Simulation summary

clean Cu(111) surface versus an a-SiO₂ surface with 4.1 OH groups per nm², initial uptake of pentakis(dimethylamido)tantalum after the inhibitor bis(dimethylamino)dimethylsilane (100 Pa; a full layer wherever it stays), precursor at 10 Pa / transition-state theory on r2SCAN+rVV10 (no better than guessing on published processes) (remark: this method missed its lab check on sticking probabilities; first steps on ideal surfaces, not a film's selectivity; one patch of a glass that a learned potential made; the slab has a lower form; this approach missed its lab check on selectivity; uptake on Cu(111) may be too high; uptake on SiO2 may be too high) / log10 of the uptake rate ratio of Cu(111) to SiO₂ at 150 °C: 16.0 / log10 of the uptake rate ratio of Cu(111) to SiO₂ at 250 °C: 14.8 / log10 of the uptake rate ratio of Cu(111) to SiO₂ at 350 °C: 13.8